a-TiO2, reaction Ti-O + H2O → Ti-OH + H-O of one molecule with one Ti-O bond, at one 1.77 Å bond picked as typical, with the attacked Ti bonded to 6 O, and the leaving O to 2 Ti at an angle of 155° to the bond, with the molecule beside it, before it reacts | r²SCAN+rVV10 (remark: a learned potential made the glass; other bonds change too) | Bader charge of the attacked Ti: 2.28 e | Bader charge of the leaving O: -1.17 e | Bader charge of the molecule's O: -1.27 e | Bader charge of the transferred H: 0.64 e
amorphous TiSi2O6, reaction Ti-O + H2O → Ti-OH + H-O of one molecule with one Ti-O bond, at one 1.75 Å bond picked for a low transition state, with the attacked Ti bonded to 4 O, and the leaving O to 2 Ti at an angle of 99° to the bond, before the molecule comes | r²SCAN+rVV10 (remark: a learned potential made the glass) | Bader charge of the attacked Ti: 2.23 e | Bader charge of the leaving O: -1.03 e
a-SrTiO3, reaction Ti-O + H2O → Ti-OH + H-O of one molecule with one Ti-O bond, at one 1.87 Å bond picked as typical, with the attacked Ti bonded to 4 O, and the leaving O to 2 Ti and 2 Sr at angles of 89°, 91° and 136° to the bond, before the molecule comes | r²SCAN+rVV10 (remark: a learned potential made the glass) | Bader charge of the attacked Ti: 2.14 e | Bader charge of the leaving O: -1.27 e